DFT results

With harmonic transition-state theory on RPBE//rev-vdW-DF2, we obtain for Ir(CH2CCH2)(CO)3* dissociation into Ir(CO)3* and CH2CCH2* on Ir(111) with 6.2 preadsorbed CH3C per nm² (in-plane cell area 1.61 nm²) a log10 of the backward rate constant in site⁻¹ s⁻¹ at 300 °C and unit coverages of 3.5. With harmonic transition-state theory on r²SCAN+rVV10//rev-vdW-DF2, we obtain for the reaction Ru(PhEt)(chd)* + O* → Ru(PhEt)* + cyclo[CH(O)CH2CH2CHCHCH]* on Ru(10-11) (PhEt: ethylbenzene, chd: 1,3-cyclohexadiene) (remark: the same calculation in rev-vdW-DF2 missed its lab check on barriers; a lower path, on which other bonds change too, may exist; the path's real top is probably higher; only an estimate, as no saddle converged) a log10 of the backward rate constant in site⁻¹ s⁻¹ at 300 °C and unit coverages of -43.2.